Computed values

Crystal  Symmetry  Case  Method  Remark  Result
beta-gallia  -  W substitutional on Ga (WGa), ground-state configuration in each charge state  DD-r2SCAN  the supercell may bias an open shell's anisotropy; not checked against measurements  dE_f/dε_∥ ((001) biaxial strain, tension positive, charge state +2, E$_F$ = E$_{VBM}$) -67 meV/%; ∂E$_{form}$/∂ε for [100] uniaxial loading with free lateral relaxation, tensile strain positive, charge +2, Fermi energy at the VBM 20 meV/%
ligand-exchange equilibrium [Ni(H$_2$O)$_6$]²⁺ + C$_4$H$_{13}$N$_3$ ⇌ [Ni(C$_4$H$_{13}$N$_3$)(H$_2$O)$_3$]²⁺ + 3 H$_2$O in water  -  ligand, in any protonation state: diethylenetriamine  r2SCAN-D4/SMD//B3LYP-D4 with 12 explicit outer waters  the same calculation in ωB97M-V/SMD missed its lab check; the method's mean absolute error on like measurements is 1.9 log units  log10 K$_{assoc}$ at T = 25 °C 14.6
bare TiN(100) slab  -  reaction EtSH → SEt* + H* (by S-H scission, on the surface's metal atoms; EtSH = ethanethiol), 1.16 nm² of surface per supercell  r2SCAN+rVV10  a structure isn't fully relaxed  transition-state Bader charge of the reacting S atom -0.32 e; transition-state Bader charge of the reacting H atom -0.21 e
diamond (carbon)  -  La at a substitutional site (LaC)  hybrid DFT (HSE06)  not converged with the cell's size; not checked against measurements  zero-phonon transition energy for hole capture by the q = -1 defect 2.75 eV; relaxation energy for hole capture in charge state -1 0.38 eV; mean phonon energy E$_{ph}$ for capture of a hole by the -1 charge state 62 meV; lower bound on the electron–phonon coupling strength (Huang–Rhys S) for hole capture at defect charge -1 6.2; classical activation barrier to radiationless hole capture at a centre of charge -1 3.71 eV; emission peak energy for radiative hole capture in charge state -1 2.37 eV
gas-phase ion-pair formation e⁻ + SiMe2(SMe) → SiMe(SMe)⁺ + CH3⁻ + e⁻  -  -  r2SCAN-D4//ωB97X-D3(BJ)  not checked against measurements  thermochemical threshold at 0 K 10.03 eV
underdense amorphous InGaZnO$_4$ of density 4.75 g/cm³  -  O atom (neighbours Zn at 1.88 Å (which has 3 O), Zn at 1.94 Å (4 O), In at 2.12 Å (4 O); 2.99 Å from the defect) at an O vacancy (charge +1; the missing O was bonded to 3 In; nearest metals In at 2.2 Å, In at 2.3 Å, In at 3.0 Å, Zn at 3.2 Å and In at 3.7 Å)  LAK on r2SCAN geometries  a learned potential made the glass; this form is never the stable one in HSE06  s-channel spin population in the atom's projector augmented-wave sphere 0.008 electrons; spin-up minus spin-down p occupancy of the atom's PAW sphere 0.040 electrons
Cu(110) slab, initially bare, with O surface coverage of 2.8 atoms per square nanometre  -  reaction 1/2 O2(g) → O(surface), periodic surface cell, 0.72 nm² in area  r2SCAN+rVV10  this method missed its lab check; a rebuilt layer, which a real surface needn't reach  mean ΔE$_{rxn}$ from zero up to this coverage -2.03 eV; mean differential reaction energy over the coverage step from 1.4 per nm² to this coverage -2.22 eV
amorphous In-Ga-Zn oxide (In:Ga:Zn = 2:1:1)  -  Ga atom (bonded to 4 O; 3.86 Å from the defect) at an O vacancy holding one H (charge -1; as H on metal; the missing O was bonded to 3 In and 1 Zn; nearest metals Zn at 1.9 Å, In at 2.2 Å, In at 2.2 Å, In at 2.8 Å and Zn at 3.5 Å)  DFT (r2SCAN)  such values missed their lab check; a learned potential made the glass; it may ionize in a larger cell; metals trap two of the electrons, and in HSE06 such forms are almost never as stable as charge +1  ⁷¹Ga quadrupolar coupling constant C_Q 12.5 MHz; η$_Q$ 0.86
gas-phase ion-pair formation e⁻ + Co(allyl)(CO) → Co(allyl)⁻ + CO⁺ + e⁻  -  -  PBE0-D3(BJ)//ωB97X-D3(BJ)  not checked against measurements; the double hybrid and the other functionals disagree; a ground state's spin is unsure  thermochemical threshold at 0 K 15.23 eV
zinc-blende GeSi  -  interstitial F atom (F$_{\mathrm{i}}$), ordered host, 1×10²⁰ defects per cm³ in charge state -1, excluding free-carrier scattering  r2SCAN + T-matrix and Boltzmann transport  this method missed its lab check on dopants that give free carriers; the real, disordered material conducts heat much less well  mean phonon-defect scattering rate τ⁻¹ at a frequency of 0.5 THz 0.0041 ns⁻¹; mean phonon-defect scattering rate τ⁻¹ at a frequency of 1 THz 0.073 ns⁻¹; mean phonon-defect scattering rate τ⁻¹ at a frequency of 1.5 THz 0.46 ns⁻¹; mean phonon-defect scattering rate τ⁻¹ at a frequency of 2 THz 2.4 ns⁻¹; mean phonon-defect scattering rate τ⁻¹ at a frequency of 3 THz 29 ns⁻¹; mean phonon-defect scattering rate τ⁻¹ at a frequency of 4 THz 22 ns⁻¹
amorphous Si$_3$N$_4$ with surface densities of 4.3 NH$_2$ and 4.3 NH per nm²  -  reaction N-H* + Ta(NtBu)(NMe2)3 → N-Ta(NHtBu)(NMe2)3* (Ta(NtBu)(NMe2)3 = (tert-butylimido)tris(dimethylamido)tantalum), 1.16 nm² of surface per supercell  optB88-vdW//r2SCAN+rVV10  r2SCAN+rVV10 missed its lab check on barriers; its edge-sharing tetrahedra may be unusually reactive; one patch of a glass that a learned potential made; the slab has a lower form  TS energy relative to separated reactants -0.65 eV
amorphous In-Ga-Zn oxide (In:Ga:Zn = 5:1:3)  -  O atom (neighbours Zn at 1.97 Å (which has 4 O), Zn at 2.03 Å (4 O), In at 2.14 Å (5 O), In at 2.19 Å (5 O)), defect-free, quenched sample 3, 1 eV broadening, energy scale calibrated to ZnO's measured peak  LAK with a full core hole on r2SCAN geometries  such values missed their lab check; a learned potential made the glass  photon energy at which the O K-edge absorption cross section first reaches 0.25 Mb 531.77 eV; absorption-weighted mean photon energy ⟨E⟩ at the O K edge from 528 to 548 eV 538.52 eV; oxygen K-edge absorption peak energy (1st of 3 peaks) 533.3 eV; O K-edge XAS peak position (peak 2 of 3) 538.3 eV; O K-edge XAS peak energy E$_{peak}$ (3rd of 3) 545.8 eV
clean (110) facet of W  -  reaction HfCl4 → HfCl3* + Cl* at a full inhibitor layer of butylamine (bound by BuNH2 → C4H10N* + ½ H2; 6.1 per nm²), 1.48 nm² of surface per supercell  optB88-vdW//r2SCAN+rVV10  not checked against measurements  ΔE$_{rxn}$ (separated reactants → adsorbed products) 1.84 eV
a free-standing (011) film of 8 cation layers cut from monoclinic (P21/c) HfO2  -  with 5 H2O taken up on each face per 37 Å² cell  r2SCAN+rVV10  not checked against measurements  ⟨d$_{bond}$⟩ in cation layer 1 from the surface (both faces averaged) 2.122 Å; ⟨d$_{bond}$⟩ in cation layer 2 from the surface (both faces averaged) 2.118 Å; ⟨d$_{bond}$⟩ in cation layer 3 from the surface (both faces averaged) 2.123 Å; ⟨d$_{bond}$⟩ in cation layer 4 from the surface (both faces averaged) 2.121 Å
RhAl  Pm-3m  free-standing 0.63 nm thick (110) film, 3 atomic layers, with 8 H atoms/nm² adsorbed in an ordered layer on the top face, 300 K, current along [001], by projection on atomic spheres  DFT (r2SCAN)  -  relative contribution of adsorbed hydrogen to the ballistic conductance 1.0 %; proportion of the total ballistic conductance G$_{bal}$ on the Al and Rh atoms of plane 1 from the top 33.5 %; proportion of the total ballistic conductance G$_{bal}$ on the Al and Rh atoms of plane 2 from the top 21.4 %; proportion of the total ballistic conductance G$_{bal}$ on the Al and Rh atoms of plane 3 from the top 44.0 %
molybdenum mononitride (MoN)  #62  interstitial H atom (H$_{\mathrm{i}}$), energetically most favorable site, gaseous H$_2$ as the H reservoir  r2SCAN+rVV10 on rescaled r2SCAN geometries  not checked against measurements; the defect's cell may have distorted, which slightly raises its energy  heat of solution without zero-point correction 1.90 eV; ΔE$_{sol}$ (with r2SCAN ZPE correction) 2.02 eV
hydroxylated (0001) surface of α-quartz SiO$_2$ with 9.7 geminal silanol groups nm⁻²  -  etch step (*O)2Si(OH)2 + HF(g) → (*O)2SiF(OH) + H2O(g) (HF replacing OH), periodic surface cell, 1.44 nm² in area  RPBE//r2SCAN+rVV10  not checked against measurements  adsorption energy before reaction (negative if bound) -0.29 eV; ΔE$_r$ from isolated reactants to desorbed products -0.16 eV; lowest reaction energy found among the sites, separated reactants to separated products -0.20 eV; energy change from the separated reactants to the products as adsorbed, desorption not included -0.41 eV; energy to desorb the gaseous product 0.25 eV
the reaction SiClN(CH3)2* → SiN(CH3)2* + Cl* on Ni/Si-terminated NiSi(111)  -  -  harmonic transition-state theory on rev-vdW-DF2  this method missed its lab check on barriers  log₁₀(k_−1/s⁻¹), reverse step, per site with θ = 1 for each reacting adsorbate, T = 300 °C 4.2
CsCl-type ScAl(110) + 1 adsorbed N atom per cell  -  in-plane cell area 128 Å²  DFT (r2SCAN)  the bare face reconstructs in this cell  mean Al-N bond length between added atoms and substrate 1.99 Å; mean Sc-N bond length between added atoms and substrate 2.13 Å
CH$_2$CO on Ru(10$\bar{1}$1)  -  -  detailed balance with unit sticking on r2SCAN+rVV10//rev-vdW-DF2  the same calculation in rev-vdW-DF2 missed its lab check on binding energies  log10 k$_{des}$ (s⁻¹) at 200 °C -11.7; log10 k$_{des}$ (s⁻¹) at 300 °C -6.5; log10 k$_{des}$ (s⁻¹) at 400 °C -2.9
bilayer of WSSe (Se-W-S from the bottom) on MoSe2 in AbA AcA stacking  -  stacking sequence read from the bottom up, capital letters denote anions, lattice-matched by strain  DFT-LDA  not checked against measurements  E − E(AbA BaB) 73.22 meV per unit cell; spacing of the atomic planes bounding the van der Waals gap 3.767 Å; change in electrostatic potential from the bottom vacuum to the top vacuum -670.1 mV
Mo 2-mer on clean Si(100) reconstructed p(2×2) with buckled dimers  -  lowest-lying isomer found, unreacted with the support  DFT (PBEsol)  the same calculation in r2SCAN+rVV10 missed its lab check; may include a change of the surface itself; rests on an intact structure that is metastable against reacting with the surface  cluster binding energy per atom vs. separated adatoms on the surface (positive = bound) -0.10 eV; energy required to detach a single atom from the cluster onto the bare surface as an isolated adatom -0.20 eV; energy per metal atom referenced to the bulk phase of the metal 1.60 eV; energy released per atom on forming the adsorbed cluster from free gas-phase atoms (positive if exothermic) 5.52 eV
CHCC adsorbed on Si-terminated NiSi2(111)  -  -  rev-vdW-DF2  this method missed its lab check  formation energy w.r.t. CH$_4$(g) + H$_2$(g) 5.39 eV
amorphous In-Ga-Zn oxide (In:Ga:Zn = 1:3:2)  -  O atom (bonded to 2 Ga and 2 Zn; 2.48 Å from the defect) (the lower in shift of 2 such) at an O vacancy holding two H (charge 0; as two H on metals; the missing O was bonded to 1 Ga and 3 Zn; nearest metals Ga at 1.8 Å, Zn at 2.0 Å, Zn at 2.2 Å, Zn at 2.2 Å and Ga at 3.0 Å)  DFT (r2SCAN)  not checked against measurements; a learned potential made the glass; with the core hole its sign may differ  initial-state oxygen 1s core-electron binding energy minus its mean value in the film without defects 0.10 eV; O 1s binding energy shift without final-state effects, relative to the same atom in the absence of the defect 0.04 eV
monoclinic Hf$_{0.5}$Zr$_{0.5}$O$_2$, space group P21/c, doped with lutetium (6.25% of cation sites) and containing 1.56% compensating oxygen vacancies  -  epitaxial constraint: polar phase (001), biaxial strain 0%, orientation of lowest energy for this phase, 1 SQS, Hf$_{15}$Zr$_{15}$Lu$_2$O$_{63}$  DFT (r2SCAN)  not checked against measurements  one third of the trace of the static dielectric tensor at fixed strain 18.6; strain-clamped static relative permittivity normal to the film, longest cell axis out of plane and unique twofold axis in plane 15.8; average high-frequency dielectric constant ε$_∞$ 4.66; lowest eigenvalue of the clamped static dielectric tensor 15.5; second-largest principal static permittivity at constant strain 20.1; largest principal low-frequency dielectric constant, clamped (fixed strain) 20.2
gaseous Ir(SiH3)(CO)2⁺  -  doublet, cation of: dicarbonyl(silyl)iridium  ωB97X-D3(BJ)  -  Ir–Si interatomic distance 2.372 Å; iridium–carbon distance (centre to ligand) 1.975 Å; C–Ir–C angle 176 degrees; ∠C–Ir–Si 88 degrees
PH$_3$ adsorbate on the clean (111) surface of nickel  -  intact molecule, surface coverage 1.20 nm^-2  r2SCAN+rVV10  at best metastable, as a reacted form is lower in r2SCAN+rVV10  adsorbate net charge from Bader analysis -0.01 e; ΔΦ$_{ads}$ -0.62 eV; modulus of the adsorbate's Hirshfeld-projected spin magnetic moment 0.00 Bohr magnetons
AlAu  #11  vacancies created by randomly removing Al atoms, 12% of Al sites, equivalent to 6.0 per 100 total lattice sites  LDA on PBEsol geometries  the perfect host distorts too; a cell changed shape, which a film might not allow  electronic density of states at the Fermi energy, N(E$_F$) 0.26 states/(eV atom)
the gas-phase dissociative electron attachment e⁻ + SiH(NMe2)2 → Si(NMe2)2 + H⁻  -  -  ωB97M-V//ωB97X-D3(BJ)  not checked against measurements  thermochemical threshold at 0 K 0.97 eV
the reaction CO2* → CO* + O* on Co/Si-terminated CoSi2(110)  -  -  harmonic transition-state theory on RPBE//rev-vdW-DF2  -  log₁₀(k_−1/s⁻¹), reverse step, per site with θ = 1 for each reacting adsorbate, T = 300 °C -5.1; log10 of the reactive uptake coefficient per gas-surface collision at T = 300 °C -6.2
substrate-free film of 2 cation layers cut parallel to (0001) from a wurtzite-type GaN crystal (P63mc)  -  2×2 cell, with 1 × (N³⁻ added on the positive face and N³⁻ taken off on the negative face) per 35 Å² cell, faces named by its polarization as cut  HSE06 on r2SCAN+rVV10 geometries  not checked against measurements; the film left that phase as it relaxed, and what it became depends on the search; the phase may yet survive in DFT; rough, as the bare film leaves this phase  reaction energy per pair of charges placed on the surfaces, relative to the clean slab (negative if favourable) 4.683 eV
h-boron nitride  -  interstitial Li atom (Li$_{\mathrm{i}}$)  DD-RSH-CAM  -  shortest Li–N bond length, q = +1 2.20 Å; shortest Li–B bond length, q = 0 2.08 Å